Computed values

r2SCAN run on Si: the Si(001) surface with 3 Si added, structure 8a8bb6 finished: energy from the start = 0.20 eV
PBEsol run on GaN: GaN with 1 C and 1 Mg added, and 2 Ga and 1 N removed, in charge state −2, structure 50d1fc finished: energy from the start = 0.00 eV
PBEsol run on HfO2: polar orthorhombic HfO2 with 1 N, 1 Zr and 1 H added, and 1 Hf and 1 O removed, structure aec241 finished: energy from the start = 0.63 eV
PBEsol run on Al2O3: α-Al2O3 with 1 C, 2 O and 2 H added, and 1 Al removed, in charge state −1, structure b7326f finished: energy from the start = -1.92 eV
PBEsol run on InP: the InP(110) surface with 2 O and 4 H added, and 1 P removed, structure 422d22 finished: energy from the start = -1.89 eV